Computed values

At the transition-state theory on r2SCAN+rVV10 level, the reaction MoO2Cl2 → MoO2Cl* + Cl* at a full inhibitor layer of hexamethyldisilazane (bound by SiMe3(NHSiMe3) → Si2C6H18N* + ½ H2; 1.7 per nm²), less one molecule per cell, on pristine TiN(100) (A = 1.78 nm², P = 10 Pa) (remark: not checked against measurements; its electronic state is in doubt; with estimated vibrations) shows a Arrhenius activation energy of the reaction from the adsorbed state (400 °C) of 0.85 eV, a log10 of the prefactor of the reaction from the adsorbed state in s⁻¹ (400 °C) of 13.2, a log10 of the rate constant of the reaction from the adsorbed state in s⁻¹ (400 °C) of 6.8, a log10 of the reverse rate constant in s⁻¹ (400 °C) of 9.6 and a log10 of the forward rate per site in s⁻¹, ignoring the reverse reaction (400 °C) of 4.2.
According to transition-state theory on optB88-vdW//r2SCAN+rVV10, the reaction OH* + BuCCH → C6H9* + H2O (BuCCH = 1-hexyne) on amorphous Al₂O₃ with 7.2×10¹⁴ OH/cm² (A = 1.11 nm², P = 10 Pa) (remark: r2SCAN+rVV10 missed its lab check on sticking probabilities; includes a surface proton's move; one patch of a glass that a learned potential made; the slab has a lower form) has a Arrhenius activation energy of the reaction from the adsorbed state (250 °C) of 1.22 eV and a log10 of the rate constant of the reaction from the adsorbed state in s⁻¹ (250 °C) of -0.6.
According to transition-state theory on rev-vdW-DF2//r2SCAN+rVV10, the reaction O-H* + Hf(NMe2)4 → O-Hf(NMe2)3* + HNMe2 (Hf(NMe2)4 = tetrakis(dimethylamido)hafnium) at a full inhibitor layer of benzotriazole (bound by benzotriazole + OH* → C6H4N3* + H2O; 2.1 per nm²) on amorphous SiO₂ with 4.1×10¹⁴ OH/cm² (A = 1.45 nm², P = 10 Pa) (remark: not checked against measurements; one patch of a glass that a learned potential made; the slab has a lower form; with estimated vibrations) has a Arrhenius activation energy of the reaction from the adsorbed state (250 °C) of 0.74 eV, a log10 of the rate constant of the reaction from the adsorbed state in s⁻¹ (250 °C) of 3.5, a log10 of the reverse rate constant in s⁻¹ (250 °C) of -3.4, a Arrhenius activation energy of desorption of the gaseous product (250 °C) of 0.44 eV, a log10 of the rate constant of desorption of the gaseous product in s⁻¹ (250 °C) of 11.9 and a log10 of the reaction probability per collision (250 °C) of -9.2.
At the transition-state theory on rev-vdW-DF2//r2SCAN+rVV10 level, the reaction RuO4 → RuO3* + O* at a full inhibitor layer of (dimethylamino)dimethyl(octyl)silane (bound by SiMe2(nOct)(NMe2) → SiC12H28N* + ½ H2; 1.3 per nm²), less one molecule per cell, on clean Cu(111) (A = 1.48 nm², P = 10 Pa) (remark: not checked against measurements; its electronic state is in doubt; with estimated vibrations) shows a Arrhenius activation energy of the reaction from the adsorbed state (250 °C) of 0.81 eV, a log10 of the rate constant of the reaction from the adsorbed state in s⁻¹ (250 °C) of 5.3, a log10 of the reverse rate constant in s⁻¹ (250 °C) of 9.3 and a log10 of the forward rate per site in s⁻¹, ignoring the reverse reaction (250 °C) of 4.2.
According to transition-state theory on r2SCAN+rVV10, the reaction RuCpEt(CO)2 → RuC9H10O2* (in which the surface's Si-N bond parts; RuCpEt(CO)2 = dicarbonyl(cyclopentadienyl)(ethyl)ruthenium) at a full inhibitor layer of acetic acid (bound by AcOH + NH2* → C2H3O2* + NH3; 4.3 per nm²) on amorphous Si₃N₄ film surface with NH₂ and NH site densities of 4.3 and 4.3 nm⁻², respectively (A = 1.16 nm², P = 10 Pa) (remark: not checked against measurements; its edge-sharing tetrahedra may be unusually reactive; one patch of a glass that a learned potential made; the slab has a lower form; with estimated vibrations) has a Arrhenius activation energy of the reaction from the adsorbed state (250 °C) of 1.67 eV, a log10 of the prefactor of the reaction from the adsorbed state in s⁻¹ (250 °C) of 10.3, a log10 of the rate constant of the reaction from the adsorbed state in s⁻¹ (250 °C) of -5.8, a log10 of the reverse rate constant in s⁻¹ (250 °C) of -1.1 and a log10 of the forward rate per site in s⁻¹, ignoring the reverse reaction (250 °C) of -12.6.
At the transition-state theory on r2SCAN+rVV10 level, the reaction CCTBA → C12H9Co2O6* + H* (by C-H scission; CCTBA = dicobalt hexacarbonyl tert-butylacetylene) on clean Ru(0001) (A = 1.01 nm², P = 10 Pa) (remark: this method missed its lab check on sticking probabilities; the adsorbed molecule has a nearly broken bond) shows a Arrhenius activation energy of the reaction from the adsorbed state (250 °C) of 0.17 eV, a log10 of the prefactor of the reaction from the adsorbed state in s⁻¹ (250 °C) of 13.6 and a log10 of the rate constant of the reaction from the adsorbed state in s⁻¹ (250 °C) of 12.0.
According to transition-state theory on HSE06-D3(BJ)//r2SCAN+rVV10, the reaction O-H* + InMe3 → O-InMe2* + CH4 (InMe3 = trimethylindium) on amorphous HfO2 with 6.7 OH per nm² (1.19 nm² cell, gas at 10 Pa) (remark: r2SCAN+rVV10 missed its lab check on sticking probabilities; one patch of a glass that a learned potential made) has a Arrhenius activation energy of the reaction from the adsorbed state (250 °C) of 0.43 eV, a log10 of the rate constant of the reaction from the adsorbed state in s⁻¹ (250 °C) of 8.4, a log10 of the reverse rate constant in s⁻¹ (250 °C) of 0.5 and a log10 of the reaction probability per collision (250 °C) of 0.0.
According to transition-state theory on rev-vdW-DF2//r2SCAN+rVV10, the reaction Si-H* + BuPO3H2 → Si-O2P(OH)Bu* + H2 (BuPO3H2 = butylphosphonic acid) on H-terminated Si(100)-(2×1), one H per surface dimer atom (A = 1.18 nm², P = 10 Pa) (remark: this method missed its lab check on sticking probabilities) has a Arrhenius activation energy of the reaction from the adsorbed state (250 °C) of 0.68 eV, a log10 of the rate constant of the reaction from the adsorbed state in s⁻¹ (250 °C) of 5.1, a log10 of the reverse rate constant in s⁻¹ (250 °C) of -2.3 and a log10 of the reaction probability per collision (250 °C) of -8.1.